[HSE06] Ti7NbN8 (space group Fm-3m), Nb 3d5/2 core level: binding energy from the Fermi level = 202.92 eV